First-principles data

| Formula | Space group | System | Method | Remark | Result |
|---|---|---|---|---|---|
| WC | P-6m2 | WC-type structure, under a constant hydrostatic tension of 2 GPa, in shear on (0001) along [1-100], other stresses relaxed, stress and strain counted from the hydrostatic state | r2SCAN | - | relative change in shear-plane spacing at 15.5% shear strain 0.8 %; relative change in shear-plane spacing at 17.5% shear strain 1.0 %; relative change in shear-plane spacing at 21% shear strain 1.2 % |
| ruthenium monosilicide | Pm-3m, no. 221 | in shear on (110) along [1-10], other stresses relaxed | r2SCAN | - | relative change in shear-plane spacing at 1.4% shear strain 0.0 %; relative change in shear-plane spacing at 3.5% shear strain 0.2 %; relative change in shear-plane spacing at 7% shear strain 0.7 %; relative change in shear-plane spacing at 10.5% shear strain 1.6 % |
| platinum dialuminide | Fm-3m, no. 225 | fluorite-type structure, in shear on (110) along [1-10], other stresses relaxed | r2SCAN | past the first instability in r2SCAN | relative change in shear-plane spacing at 14% shear strain 1.0 %; relative change in shear-plane spacing at 17.5% shear strain 1.4 %; relative change in shear-plane spacing at 21% shear strain 1.7 %; relative change in shear-plane spacing at 24.5% shear strain 2.1 %; relative change in shear-plane spacing at 28% shear strain 2.4 %; relative change in shear-plane spacing at 31.5% shear strain 2.8 % |
| dinickel silicide | Pnma, no. 62 | Co2Si-type structure, axes b < a < c, in shear on (010) along [100], other stresses relaxed | r2SCAN | - | relative change in shear-plane spacing at 1.4% shear strain 0.0 %; relative change in shear-plane spacing at 3.5% shear strain 0.2 %; relative change in shear-plane spacing at 7% shear strain 0.8 %; relative change in shear-plane spacing at 10.5% shear strain 1.7 %; relative change in shear-plane spacing at 11.4% shear strain 2.0 %; relative change in shear-plane spacing at 12.2% shear strain 2.2 % |
| BAs | F-43m | in shear on (001) along [110], other stresses relaxed | r2SCAN | - | relative change in shear-plane spacing at 21% shear strain 3.5 %; relative change in shear-plane spacing at 24.5% shear strain 4.8 %; relative change in shear-plane spacing at 26.2% shear strain 5.5 %; relative change in shear-plane spacing at 26.7% shear strain 5.8 %; relative change in shear-plane spacing at 27.1% shear strain 6.0 %; relative change in shear-plane spacing at 27.6% shear strain 6.3 % |
| CuI | F-43m | in shear on (111) along [-1-12], other stresses relaxed | r2SCAN | - | relative change in shear-plane spacing at 1.4% shear strain 0.0 %; relative change in shear-plane spacing at 3.5% shear strain 0.0 %; relative change in shear-plane spacing at 7% shear strain 0.0 %; relative change in shear-plane spacing at 10.5% shear strain 0.1 %; relative change in shear-plane spacing at 14% shear strain 0.2 %; relative change in shear-plane spacing at 17.5% shear strain 0.3 % |
| CdSe | F-43m | in shear on (111) along [1-10], other stresses relaxed | r2SCAN | - | relative change in shear-plane spacing at 21% shear strain -0.9 %; relative change in shear-plane spacing at 24.5% shear strain -1.4 %; relative change in shear-plane spacing at 28% shear strain -1.9 %; relative change in shear-plane spacing at 31.5% shear strain -2.4 %; relative change in shear-plane spacing at 35% shear strain -2.9 %; relative change in shear-plane spacing at 36.8% shear strain -3.2 % |
| zirconium carbide | Fm-3m, no. 225 | in shear on (110) along [1-10], other stresses relaxed | r2SCAN | past the first instability in r2SCAN | relative change in shear-plane spacing at 14% shear strain 2.2 %; relative change in shear-plane spacing at 17.5% shear strain 3.4 %; relative change in shear-plane spacing at 21% shear strain 4.8 %; relative change in shear-plane spacing at 24.5% shear strain 6.5 %; relative change in shear-plane spacing at 28% shear strain 8.3 %; relative change in shear-plane spacing at 31.5% shear strain 10.3 % |
| indium oxide | Ia-3, no. 206 | bixbyite-type structure, in shear on (011) along [100], other stresses relaxed | r2SCAN | - | relative change in shear-plane spacing at 21% shear strain 0.9 %; relative change in shear-plane spacing at 22.8% shear strain 1.3 %; relative change in shear-plane spacing at 24.5% shear strain 2.1 %; relative change in shear-plane spacing at 28% shear strain 4.5 % |
| NiGe | Pnma | MnP-type structure, axes b < a < c, in shear on (101) along [010], other stresses relaxed | r2SCAN | the structure may change to another form before the highest stress | relative change in shear-plane spacing at 21% shear strain -2.0 %; relative change in shear-plane spacing at 21.4% shear strain -2.4 %; relative change in shear-plane spacing at 22.8% shear strain -4.0 %; relative change in shear-plane spacing at 24.5% shear strain -4.1 % |
| GaSb | F-43m | in shear on (110) along [001], other stresses relaxed | r2SCAN | - | relative change in shear-plane spacing at 1.4% shear strain 0.0 %; relative change in shear-plane spacing at 3.5% shear strain 0.0 %; relative change in shear-plane spacing at 7% shear strain 0.1 %; relative change in shear-plane spacing at 10.5% shear strain 0.1 %; relative change in shear-plane spacing at 14% shear strain 0.2 %; relative change in shear-plane spacing at 17.5% shear strain 0.3 % |
| iron monoaluminide | Pm-3m, no. 221 | in shear on (112) along [-1-11], other stresses relaxed | r2SCAN | a lower, probably false magnetic state was set aside; run without spin, though a magnetic state lies lower at the highest stress | relative change in shear-plane spacing at 1.4% shear strain 0.2 %; relative change in shear-plane spacing at 3.5% shear strain 0.6 %; relative change in shear-plane spacing at 7% shear strain 1.2 % |
| CuBe | Pm-3m, no. 221 | in shear on (112) along [-1-11], other stresses relaxed | r2SCAN | - | relative change in shear-plane spacing at 17.5% shear strain 4.5 %; relative change in shear-plane spacing at 21% shear strain 5.3 % |
| InP | F-43m | ordered alloy with Ge on 1 of 8 In sites, neutral In7GeP8 cell of symmetry F-43m, in shear on (111) along [11-2], other stresses relaxed | r2SCAN | - | relative change in shear-plane spacing at 1.4% shear strain 0.0 %; relative change in shear-plane spacing at 3.5% shear strain 0.0 %; relative change in shear-plane spacing at 7% shear strain 0.1 %; relative change in shear-plane spacing at 10.5% shear strain 0.3 %; relative change in shear-plane spacing at 14% shear strain 0.4 %; relative change in shear-plane spacing at 17.5% shear strain 0.3 % |
| aluminum arsenide | F-43m, no. 216 | under a constant hydrostatic tension of 2 GPa, in shear on (111) along [11-2], other stresses relaxed, stress and strain counted from the hydrostatic state | r2SCAN | - | relative change in shear-plane spacing at 21% shear strain -0.2 %; relative change in shear-plane spacing at 24.5% shear strain -0.4 %; relative change in shear-plane spacing at 28% shear strain -0.7 %; relative change in shear-plane spacing at 31.5% shear strain -1.0 %; relative change in shear-plane spacing at 35% shear strain -1.3 %; relative change in shear-plane spacing at 38.5% shear strain -1.7 % |
| tin | I41/amd, no. 141 | white-tin-type structure, in shear on (010) along [100], other stresses relaxed | r2SCAN | - | relative change in shear-plane spacing at 15.8% shear strain 1.9 %; relative change in shear-plane spacing at 16.2% shear strain 2.2 %; relative change in shear-plane spacing at 16.6% shear strain 3.4 %; relative change in shear-plane spacing at 17.5% shear strain 3.4 % |